Calculated properties

At the r2SCAN + one-dimensional multiphonon theory with HSE06 coupling level, a Pd-on-Hf substitution in monoclinic hafnium oxide (space group P2<sub>1</sub>/c) (total spin moment of 1 μB in the -1 charge state and 0 μB in the -2 charge state, with a metastable structure in the -2 charge state) (remark: a lower electronic state was found; the host also self-traps holes; from an extrapolated curve; other routes probably dominate; such values missed their lab check badly, and real capture can be far faster) shows a direct MPE hole capture cross section at 300 K (initial charge -2) of 1.2e-21 cm².
At the r2SCAN+rVV10//rev-vdW-DF2 level, TiBr4 adsorbed on N/Ti-terminated TiN(100) (remark: the same calculation in rev-vdW-DF2 missed its lab check on binding energies) shows a ΔG of adsorption at 200 °C and a pressure of 10 Pa, harmonic adsorbate model of -2.91 eV, a ΔG of adsorption at 300 °C and a pressure of 10 Pa, harmonic adsorbate model of -2.63 eV and a ΔG of adsorption at 400 °C and a pressure of 10 Pa, harmonic adsorbate model of -2.34 eV.
According to HSE06-D3(BJ)//r2SCAN+rVV10, the reaction ZrH2* + 2 F* → Zr vacancy + ZrH2F2(g) at a top Zr atom (originally bonded to 6 F) on beta-ZrF<sub>4</sub> (100) (1.54 nm² supercell) (remark: not checked against measurements) has a desorption energy of the volatile etch product of 3.29 eV.
At the ωB97M-V//ωB97X-D3(BJ) level, the gas-phase dissociative ionization e⁻ + Mo(NtBu)2(NMe2)2 → Mo(NtBu)(NMe2)2 + NtBu⁺ (rearranged) + 2 e⁻ (remark: not checked against measurements; a ground state's spin is unsure) shows an E<sub>th</sub> (thermochemical, 0 K) of 10.69 eV.
According to rev-vdW-DF2, solid Sn(C9H18NO)(hmds) (C9H18NO has SMILES CC(C)(C)N=C([O-])C(C)(C)C) (molecular crystal, space group P21/c, Z = 4 in the primitive cell) (remark: this method missed its lab check on differences between like compounds; this functional's sublimation energies depend on the pseudopotentials) has a static-lattice sublimation energy of 122.1 kJ mol⁻¹, a heat of sublimation at 298 K (approximated as static energy − 2RT) of 117.2 kJ mol⁻¹, a static sublimation energy without molecular relaxation of 129.7 kJ mol⁻¹ and an energy change on relaxing an isolated molecule from its crystal geometry of -7.5 kJ mol⁻¹.
At the transition-state theory on optB88-vdW//r2SCAN+rVV10 level, the reaction CH3S* → CH3* + S* at a full inhibitor layer of methanethiol (bound by MeSH → CH3S* + ½ H2; 6.1 per nm²) on clean Cu(111) (surface cell area 1.48 nm²) (remark: r2SCAN+rVV10 missed its lab check on layers' densities and losses; other bonds change too; the product can fall back, so it assumes a further step that takes 1 s; the products may lie far above their lowest places) shows a common logarithm of the net per-site reaction rate in s⁻¹ at 150 °C, competition from other reactions ignored of -7.5, a common logarithm of the net per-site reaction rate in s⁻¹ at 250 °C, competition from other reactions ignored of -6.1, a common logarithm of the net per-site reaction rate in s⁻¹ at 350 °C, competition from other reactions ignored of -5.1 and a common logarithm of the net per-site reaction rate in s⁻¹ at 450 °C, competition from other reactions ignored of -4.4.
At the transition-state theory on rev-vdW-DF2//r2SCAN+rVV10 level, C6H6 adsorbed on amorphous Si3N4 with 4.3 NH2 and 4.3 NH per nm² (1.16 nm² cell) (remark: not checked against measurements; one patch of a glass that a learned potential made; the slab has a lower form) shows an activation energy for molecular desorption from the Arrhenius equation at 250 °C of 0.35 eV, a log10 of the first-order rate constant for molecular desorption in s⁻¹ at 150 °C of 10.8, a log10 of the first-order rate constant for molecular desorption in s⁻¹ at 250 °C of 11.6, a log10 of the first-order rate constant for molecular desorption in s⁻¹ at 350 °C of 12.2 and a log10 of the first-order rate constant for molecular desorption in s⁻¹ at 450 °C of 12.5.
At the ωB97M-V//ωB97X-D3(BJ) level, MnS<sub>2</sub> → MnS + S (gas phase) (remark: not checked against measurements; spin-contaminated) shows a dissociation energy at 0 K of 3.02 eV.
At the scalar-relativistic r2SCAN level, an isolated pair of neutral Ne and Os atoms (lowest electronic state found, relative to the separate atoms) (remark: not checked against measurements; lacks spin-orbit coupling, which matters here) shows an interaction energy at a separation of 0.9 Å of 128.3 eV, an interaction energy at a separation of 1 Å of 81.18 eV, an interaction energy at a separation of 1.1 Å of 51.36 eV, an interaction energy at a separation of 1.2 Å of 32.49 eV, an interaction energy at a separation of 1.3 Å of 20.71 eV and an interaction energy at a separation of 1.4 Å of 13.46 eV.
According to r2SCAN + transition-state theory, hydrogen interstitial (H_i) in low-density amorphous InGaZnO<sub>4</sub>, density 4.75 g/cc (number of atoms: 168, sample index: 7) (remark: a learned potential made the glass; the activation energy is too high, to judge by measurements) has a log10 of the defect diffusion coefficient in cm²/s at 100 °C, with the Fermi level at the CBM and trapping at charge -1 of -21.6, a log10 of the defect diffusion coefficient in cm²/s at 200 °C, with the Fermi level at the CBM and trapping at charge -1 of -17.2, a log10 of the defect diffusion coefficient in cm²/s at 300 °C, with the Fermi level at the CBM and trapping at charge -1 of -14.4 and a log10 of the defect diffusion coefficient in cm²/s at 400 °C, with the Fermi level at the CBM and trapping at charge -1 of -12.4.
According to PBEsol + non-self-consistent spin-orbit coupling on rescaled r2SCAN geometries, a self-supporting film (orientation (100), thickness 1.24 nm) of Au (gold) (space group Fm-3m) (conduction along [011] at 300 K, 6 atomic planes thick) (remark: not checked against measurements) has a Sharvin conductance per unit width with E<sub>F</sub> shifted by -0.2 eV of 13.5 G₀/nm, a Sharvin conductance per unit width with E<sub>F</sub> shifted by -0.1 eV of 13.5 G₀/nm, a Sharvin conductance per unit width with E<sub>F</sub> shifted by +0.1 eV of 13.4 G₀/nm and a Sharvin conductance per unit width with E<sub>F</sub> shifted by +0.2 eV of 13.9 G₀/nm.
According to ωB97M-V//ωB97X-D3(BJ), SnClI<sub>2</sub> → SnI<sub>2</sub> + Cl (gas phase) (remark: not checked against measurements) has a dissociation energy at 0 K of 2.14 eV.
According to harmonic transition-state theory on RPBE//rev-vdW-DF2, the reaction Al(CH3)(Cp)* → Al(Cp)* + CH3* on Al-terminated γ-TiAl(110) has a log10 of the forward rate constant in s⁻¹ at 200 °C of 12.2, a log10 of the forward rate constant in s⁻¹ at 300 °C of 12.3, a log10 of the forward rate constant in s⁻¹ at 400 °C of 12.3 and a log10 of the reverse rate coefficient in s⁻¹ per surface site at 300 °C, for unit coverages of the reacting species of 9.0.
At the rev-vdW-DF2 level, C2H6 adsorbed on N-terminated ε-TaN(10-11) (remark: this method missed its lab check on binding energies) shows a ΔG of adsorption at 200 °C and a pressure of 10 Pa, harmonic adsorbate model of 0.51 eV, a ΔG of adsorption at 300 °C and a pressure of 10 Pa, harmonic adsorbate model of 0.73 eV and a ΔG of adsorption at 400 °C and a pressure of 10 Pa, harmonic adsorbate model of 0.94 eV.
According to r2SCAN on r2SCAN+rVV10 geometries, the reaction Si-H + NH3 → Si-NH2 + H2 of one molecule with one Si-H bond in hydrogenated amorphous silicon nitride (SiN:H) with 20% H (modelled as Si44N62H26) (at one 1.48 Å bond picked as typical, with the attacked Si bonded to H at 1.48, N at 1.73, N at 1.74 and N at 1.81 Å, and the leaving H to 1 Si) (remark: not checked against measurements; the glass is a bond-switching model; includes a lasting rearrangement of the glass) has an energy of the pre-reaction complex relative to the gas-phase molecule and the bare glass of 0.04 eV.
At the transition-state theory on rev-vdW-DF2//r2SCAN+rVV10 level, the reaction Mo(MeCp)(CO)2(NO) → Mo(MeCp)(CO)(NO)* + CO* (Mo(MeCp)(CO)2(NO) = dicarbonyl(methylcyclopentadienyl)(nitrosyl)molybdenum) at a full inhibitor layer of (dimethylamino)trimethylsilane (bound by SiMe3(NMe2) → SiC5H14N* + ½ H2; 2.0 per nm²) on clean W(110) (cell footprint 1.48 nm², gas pressure set to 10 Pa) (remark: not checked against measurements; from a constrained structure, not a true saddle; other bonds change too; the inhibitors move aside, over an unknown barrier; the top may be a constrained point on the way into the layer; with estimated vibrations) shows a log10(k<sub>rev</sub>/s⁻¹) at 250 °C of -54.8.
According to ωB97M(2)//PBE0-D3(BJ), the gas-phase reaction SiI3OCH(CH3)2 → CH3CHCH2 + SiI3OH (remark: the same calculation in ωB97M-V missed its lab check on main-group barriers) has an enthalpy of activation at 298 K for a single step of 218.6 kJ mol⁻¹.
At the DFT-r2SCAN level, the Cu(111)/Pt<sub>2</sub>Al<sub>3</sub>(11-20) heterointerface (fcc Cu, P-3m1 Pt<sub>2</sub>Al<sub>3</sub>) (listed bottom to top, common cell with 20:3 surface unit cells, peak strain 1.1%, successive crystals' close-packed directions rotated 14°) (remark: this method missed its lab check; an idealized interface) shows a W<sub>ad</sub> of the Cu/Pt<sub>2</sub>Al<sub>3</sub> interface with Cu below of 2.40 J m⁻².
According to transition-state theory on HSE06-D3(BJ)//r2SCAN+rVV10, acetone adsorbed on methylated amorphous SiO2 (a model of SiOCH), with 2.8 Si-CH3 and 1.4 OH per nm² (1.45 nm² cell, gas at 10 Pa) (remark: not checked against measurements; one patch of a glass that a learned potential made; the slab may have a lower form) has a log10(θ) at adsorption-desorption equilibrium for the intact molecule, 250 °C, reactions ignored of -5.1.
At the DFT-r2SCAN level, wurtzite AlN with Y on 8.33% of the cation sites (stress-free, one quasi-random Al44Y4N48 cell, single domain) (remark: not checked against measurements) shows a piezoelectric tensor component e<sub>33</sub> of 1.66 C/m², a piezoelectric tensor component e<sub>31</sub> of -0.64 C/m², a piezoelectric tensor component e<sub>15</sub> of -0.33 C/m² and a thin-film piezoelectric stress constant e31,f (clamped) of -1.21 C/m².
At the DFT-HSE06 level, a Ni-on-Si substitution in 3C-silicon carbide (N↑ − N↓ equivalent to 1 μB at q = +1 and 2 μB at q = 0) (remark: from an extrapolated curve; such barriers missed their lab check, and real ones can be far lower) shows a classical thermal barrier for electron capture from the 1D configuration-coordinate model, starting charge state +1 of 1.68 eV and a hole capture barrier E<sub>b</sub> (classical, CCD, initial charge state q = 0) of 0.07 eV.
According to HSE06 on r2SCAN geometries, a Ga atom (bonded to 4 O; 3.03 Å from the defect) at an O vacancy holding two H (charge +2; as one H on metal and a hydroxyl; the missing O was bonded to 3 Ga; nearest metals Ga at 1.8 Å, Ga at 1.9 Å, Ga at 2.4 Å, Ga at 3.1 Å and Ga at 3.5 Å) in amorphous Ga<sub>2</sub>O<sub>3</sub> (a-Ga<sub>2</sub>O<sub>3</sub>) (remark: such values missed their lab check; a learned potential made the glass; the sign means little, as η is near 1) has a ⁷¹Ga C_Q of 18.0 MHz.
According to PBE0-D3(BJ)//ωB97X-D3(BJ), the gas-phase dissociative ionization e⁻ + SiF3(dmp) → SiF2(dmp) + F⁺ + 2 e⁻ (dmp: 3-dimethylaminopropyl) (remark: not checked against measurements) has an E<sub>th</sub> (thermochemical, 0 K) of 24.00 eV.
At the transition-state theory on optB88-vdW//r2SCAN+rVV10 level, the reaction Hf(NEtMe)4 → Hf(NEtMe)3* + NEtMe* (Hf(NEtMe)4 = tetrakis(ethylmethylamido)hafnium) on amorphous WO<sub>3</sub> surface bearing 4.1 OH groups per square nanometer, a model of the native oxide on W metal (cell footprint 1.46 nm², gas pressure set to 10 Pa) (remark: r2SCAN+rVV10 missed its lab check on sticking probabilities; crowded by its periodic images; from a constrained structure, not a true saddle; one patch of a glass that a learned potential made; the product can fall back, so it assumes a further step that takes 1 s; with estimated vibrations) shows a common logarithm of the net per-site reaction rate in s⁻¹ at 150 °C, competition from other reactions ignored of 4.1, a common logarithm of the net per-site reaction rate in s⁻¹ at 250 °C, competition from other reactions ignored of 3.9, a common logarithm of the net per-site reaction rate in s⁻¹ at 350 °C, competition from other reactions ignored of 1.1 and a common logarithm of the net per-site reaction rate in s⁻¹ at 450 °C, competition from other reactions ignored of -1.5.